DFT results

[rVV10] C13H10N4Se5 in C2, #5: average volume per atom = 12.6 A^3/atom
[MACE-MPA-0 (machine-learned potential)] PtAgCuAl in Pmmm: formation energy from the elements = -0.38 eV/atom
[WC] La3ZnN in P4/mmm, #123: formation energy from the elements = -0.72 eV/atom
[r2SCAN+rVV10] TiNiCu4Al2 in Pmmm, +2% biaxial strain in the (010) plane: DOS near E_F (about ±0.2 eV) = 0.549 states/eV per atom
[SevenNet-l3i5 (machine-learned potential)] Zr4N3O in Cmmm, #65: bulk modulus = 232 GPa
[LDA] TaFe4Hg in F-43m: net spin moment = 0.91 μB per atom
[HSE06] GeSiC in Ima2, #46, at p = 1.5 GPa: calculated band gap = 0.00 eV
[r²SCAN] La2HfO2 in I4/mmm, #139: average volume per atom = 25.6 A^3/atom